Simulation summary

1. PdNiSn2 in Pmc21, under uniaxial strain of -3% in the [010] direction: GGA-PBE DOS near EF (about ±0.2 eV) 0.297 states/eV per atom
2. Ba2AlTaSe6 in P4/mmm: MS2 DOS near EF (about ±0.2 eV) 0.183 states/eV per atom
3. PtAg3 in Cmmm: r²SCAN DOS near EF (about ±0.2 eV) 0.306 states/eV per atom, avg. Fermi velocity vF 10.51 10⁵ m/s
4. Sn2GeSi in R3m, under uniaxial strain of -3% in the [0001] direction: DFT-LDA DOS near EF (about ±0.2 eV) 0.182 states/eV per atom, strain-induced change in total energy 7.711 meV per atom, σ (uniaxial, tension positive) -2.848 GPa
5. BaFe2PAs in I4mm: LAK DOS near EF (about ±0.2 eV) 0.557 states/eV per atom
6. Rh3Al in P-6m2: GGA-PBEsol DOS near EF (about ±0.2 eV) 1.205 states/eV per atom, avg. Fermi velocity vF 2.977 10⁵ m/s, orientationally averaged unscreened plasma frequency 5.284 eV, Drude plasma frequency for light polarized in the basal plane 5.855 eV, Drude plasma energy ħω_p along the c axis 3.898 eV, ⟨ρλ⟩ (orientational average) 7.424 10⁻¹⁶ Ω m²
7. VHfTaS6 in P3m1: PBE+D3(BJ) DOS near EF (about ±0.2 eV) 0.351 states/eV per atom, near-EF spin polarization 37.47 %, maximum spin magnetic moment on a single atom 1.094 μB
8. NiFe in P4/nmm, ε_biax = +2% in the (110) plane: r²SCAN DOS near EF (about ±0.2 eV) 0.839 states/eV per atom, avg. Fermi velocity vF 3.483 10⁵ m/s, near-EF spin polarization -65.42 %, maximum spin magnetic moment on a single atom 2.850 μB; vs expt.: unstrained Fe0.5Ni0.5 (alloy, Fm-3m): ordered moment 2.54 μB (single crystal, for Fe, 300 K, disordered, neutron scattering)
9. Sc6SnB2Sb in P4/mmm: r²SCAN DOS near EF (about ±0.2 eV) 0.333 states/eV per atom
10. Co7GeSi in P3m1, under an applied pressure of 9 GPa: SCAN DOS near EF (about ±0.2 eV) 0.646 states/eV per atom, near-EF spin polarization -44.31 %, maximum spin magnetic moment on a single atom 1.831 μB
11. TaMoS4 in P-6m2, shear strain of +2.25% between the [1-100] and [11-20] directions: PBE+D3(BJ) DOS near EF (about ±0.2 eV) 0.385 states/eV per atom, strain-induced change in total energy 2.296 meV per atom, shear stress τ 1.732 GPa
12. EuIn2Si2 in P4mm, under uniaxial strain of -2.4% in the [001] direction: GGA-PBEsol (remark: doubtful: the k-mesh, or the interpolation on it, may be too coarse) DOS near EF (about ±0.2 eV) 0.491 states/eV per atom, near-EF spin polarization 55.28 %